Simulation summary

Cs₂MnCl₆(110) surface (#225), film thickness 10.7 Å | WC | electron affinity (EA): 5.2 eV
SbAsO₃, neutral Sb-site vacancy (VSb) in a sheet, 30-atom supercell | HSE06 hybrid DFT (remark: doubtful) | electron affinity (EA): 5.3 eV
RbHS (P21/m), (010) surface, 10.1 Å film | DFT (PBEsol) | electron affinity (EA): 1.7 eV
NaAcPo₂(112̄0) surface (#166), film thickness 9.6 Å | MGGAC | electron affinity (EA): 2.6 eV